[HSE06 on r2SCAN+rVV10 geometries] bilayer α-In2Se3 with AbBcA BaCcB stacking (tetrahedral sides facing away from each other), biaxially strained by +1%, stacking written from the bottom layer up, anion sites capitalized (remark: not checked against measurements): interlayer electrostatic potential difference (top minus bottom, averaged over each layer's atoms) = 11.3 mV
[rev-vdW-DF2 with spin-orbit coupling] antiparallel HfS2 homobilayer with the stacking sequence AbC AcB, biaxially strained by -4%, stacking written from the bottom layer up, anion sites capitalized (remark: not checked against measurements): interlayer electrostatic potential difference (top minus bottom, averaged over each layer's atoms) = 71.8 mV
[rev-vdW-DF2 with spin-orbit coupling] antiparallel SnS2 homobilayer with the stacking sequence AbC AcB, biaxially strained by +2%, stacking written from the bottom layer up, anion sites capitalized (remark: not checked against measurements): interlayer electrostatic potential difference (top minus bottom, averaged over each layer's atoms) = 27.6 mV
[rev-vdW-DF2 with spin-orbit coupling] an antiparallel bilayer of ZrSe2 in AbC AcB stacking, under a vertical pressure of 4 GPa, sites lettered from the bottom, anions in capitals (remark: not checked against measurements): interlayer electrostatic potential difference (top minus bottom, averaged over each layer's atoms) = 81.9 mV
[HSE06 on r2SCAN+rVV10 geometries] antiparallel PtSe2 homobilayer with the stacking sequence AbC AcB, biaxially strained by -4%, stacking written from the bottom layer up, anion sites capitalized (remark: not checked against measurements): interlayer electrostatic potential difference (top minus bottom, averaged over each layer's atoms) = 58.4 mV
[rev-vdW-DF2 with spin-orbit coupling] bilayer WSi2N4 in the parallel AbBcBbA BcCaCcB configuration, stacking notation starts at the bottom, capitals mark anions (remark: not checked against measurements): interlayer electrostatic potential difference (top minus bottom, averaged over each layer's atoms) = 135.7 mV
[rev-vdW-DF2 with spin-orbit coupling] an antiparallel bilayer of SnSe2 in AbC AcB stacking, under a vertical pressure of 1 GPa, sites lettered from the bottom, anions in capitals (remark: not checked against measurements): interlayer electrostatic potential difference (top minus bottom, averaged over each layer's atoms) = 45.7 mV